Simulation summary

- an isolated pair of neutral Zn and Ir atoms, lowest electronic state found, head-on collision, by centre-of-mass energy: scalar-relativistic r²SCAN (remark: not checked against measurements; lacks spin-orbit coupling, which matters here) minimum internuclear distance at a collision energy of 1 eV 1.894 angstrom, minimum internuclear distance at a collision energy of 3 eV 1.782 angstrom, minimum internuclear distance at a collision energy of 10 eV 1.595 angstrom, minimum internuclear distance at a collision energy of 30 eV 1.369 angstrom, minimum internuclear distance at a collision energy of 100 eV 1.109 angstrom